Calculated properties

| crystal | system | theory | remark | base-10 logarithm of the equilibrium constant at 25 °C |
|---|---|---|---|---|
| formation of [WO₂(C₃H₄O₃)(OH)(H₂O)]⁻ from [WO₃(OH)]⁻ and C₃H₆O₃ in water | ligand, in any protonation state: L-lactate | LC-ωPBE-D3(BJ)/SMD//B3LYP-D4 with no outer waters | not checked against measurements, and ωB97M-V/SMD's mean absolute error on binding constants is 9.3 log units | 5.9 |